When the reaction TiCl3* → TiCl2* + Cl* (further dissociation; following TiCl4 → TiCl3* + Cl*; the grafted Ti is bonded to two Ge of the surface) on bare p(2×2) reconstruction of Ge(100), dimers buckled (surface cell area 1.28 nm²) is calculated with r2SCAN+rVV10 (remark: a state may be no true minimum), the zero-point correction to the reaction energy is -0.01 eV.
We ran r2SCAN+rVV10 on the reaction Mg-O + HF → Mg-F + H-O of one molecule with one Mg-O bond in CaMgSi2O6 (amorphous) (attack at Mg in 4-fold O coordination, breaking a typical 2.14 Å bond to O, which has 1 Si and 3 Mg nearest neighbors and bond angles of 88°, 116° and 133° with that bond) (remark: a learned potential made the glass; other bonds change too; the molecule falls apart with no barrier) and found that its zero-point correction to the reaction energy (from the free gas and the empty glass) is 0.12 eV.
We ran r2SCAN+rVV10 on the etch step I(g) → I (on its neighbour Si and a further Si), with the surface's Si-Si parted (the first reaction of I• near the Si-Si back bond of (*Si)2(*SiH)SiI) on Si(100) 2×1 with both atoms of every dimer bearing one H (surface unit cell of 1.18 nm²) (remark: without the halogen atom's spin-orbit coupling) and found that its zero-point correction to the reaction energy (from the separated reactants to the product) is -0.01 eV.
We ran r2SCAN+rVV10 on the etch step *Al + *NH2 + HCl(g) + H2O(g) → *Al-Cl + H2O(g) + NH3(g) (HCl turning NH2 into NH3, with H2O as the proton's relay) on AlN(10-10), with one NH2 on each top Al and one H on each top N (0.93 nm² cell) and found that its zero-point correction to the reaction energy (from the separated reactants to the separated products) is 0.07 eV.
When the etch step *Pd + *F → PdF(g) (the Pd is an adatom, and takes F from the terrace) on Pd(111) with a terrace F coverage of 1.0 nm⁻² (surface unit cell of 1.05 nm²) is calculated with r2SCAN+rVV10 (remark: r2SCAN+rVV10's magnetism here may be an artefact; the open-shell product is less sure), the zero-point correction to the reaction energy (to the separated products) is -0.03 eV.
When the reaction La-O + HBr → La-Br + H-O of one molecule with one La-O bond in LaAlO3 (amorphous) (reacting bond 2.32 Å, picked for a low product, attacked La CN(O) = 6, leaving O CN(La) = 4, angles to the bond 108°/112°/126°) is calculated with r2SCAN+rVV10 (remark: a learned potential made the glass; other bonds change too; the molecule falls apart with no barrier; the attacked bond doesn't fully break), the zero-point correction to the reaction energy (from the free gas and the empty glass) is 0.16 eV.
We ran r2SCAN+rVV10 on the etch step (*Ge)(*Si)GeF2 + H(g) → (*Si)GeHF2 + *Ge• (H• breaking the Ge-Ge back bond; once the site has reacted with 1 F2) on fluorine-passivated Si0.5Ge0.5(100)-2×1 surface with a single F bonded to every dimer atom (at a site with one Ge that starts bonded to F at 1.72, F at 1.78, Si at 2.40 and Ge at 2.43 Å, whose 2.43 Å bond breaks, 1.22 nm² cell) (remark: one random arrangement of the alloy) and found that its zero-point correction to the reaction energy (from the separated reactants to the product) is 0.20 eV.
When the reaction SiH2(g) → SiH2* (addition to dangling bonds; one Si atom bonds to the bare site) at a bare C atom on diamond(001) (2×1), H-covered apart from the site (H bonded to a neighbouring C, A = 1.01 nm² per cell) is calculated with r2SCAN+rVV10 (remark: a structure isn't fully relaxed), the zero-point correction to the reaction energy (from the separated reactants to the product) is 0.15 eV.
When the reaction SiH3* + H* → SiH2* + H2(g) (elimination from an adsorbed fragment; the group's H leaves with the other site's H) at the two atoms of one dimer (Si-SiH3 and Si-H) on otherwise H-terminated 3C-SiC(001)-(2×1) surface (surface cell area 1.52 nm²) is calculated with r2SCAN+rVV10 (remark: the path's product lies well above the lowest), the zero-point correction to the reaction energy (to the separated products) is -0.18 eV.
When the ligand transfer Cl* + Al(CH3)3 → CH3* + AlCl(CH3)2, which hands CH3 to a top Ga atom (originally bonded to 3 N and 2 Cl) on GaN(0001) with 0.75 ML Cl (relative to top-layer Ga) (surface unit cell of 1.05 nm²) is calculated with r2SCAN+rVV10 (remark: other bonds change too; the polar slab has an unscreened field), the zero-point correction to the reaction energy (from the separated reactants to the separated products) is 0.06 eV.
When the etch step (*NH)2(*O)SiF + HF(g) → (*NH)(*O)SiF2 + *NH2 (HF breaking the Si-N back bond, with a neighbouring group of the surface as the proton's relay) on amorphous Si2N2O with 1.7 NH2, 3.4 OH and 3.4 NH per nm² (at a site where one Si atom starts bonded to F at 1.59, O at 1.64, N at 1.69, N at 1.71 Å, 1.18 nm² cell) is calculated with r2SCAN+rVV10 (remark: its edge-sharing tetrahedra may be unusually reactive; one patch of a glass that a learned potential made; one site of one small amorphous model; the surface is metastable, as it has a lower form), the zero-point correction to the reaction energy (from the separated reactants to the product) is 0.11 eV.
When the reaction OH* + NH3 → NH2* + H2O (surface group's replacement) on hydroxylated rutile SnO2(110) with 4.7 terminal and 4.7 bridging OH groups per nm² (surface cell area 1.29 nm²) is calculated with r2SCAN+rVV10 (remark: other bonds change too; sensitive to the slab's thickness), the zero-point correction to the reaction energy (from the separated reactants to the separated products) is 0.06 eV.